First-principles data

formula & symmetry & system & functional & remark & result \\
\hline
LuNi$_4$B & P6/mmm & dilute-limit Al incorporation & r²SCAN & it replaces Ni; with a chemical potential of -0.3 eV for the replaced atom & heat of solution with respect to the pure elemental solute -1.36 eV \\
vanadium aluminum carbide MAX phase & - & dilute oxygen dopant on a carbon site & r²SCAN & with a chemical potential of -1.49 eV for the replaced atom & heat of solution with respect to the pure elemental solute -3.54 eV \\
MgAg2In & Fm-3m & dilute Cu solute & r²SCAN & it replaces Ag; with a chemical potential of -0.16 eV for the replaced atom & heat of solution with respect to the pure elemental solute 0.09 eV \\
W & Pm-3n & dilute Pt solute & r²SCAN & it replaces W & heat of solution with respect to the pure elemental solute -0.24 eV; solute relaxation volume -2.0 Å³ per solute atom; strongest impurity–vacancy binding energy (vacancy on a neighbouring site) 0.49 eV \\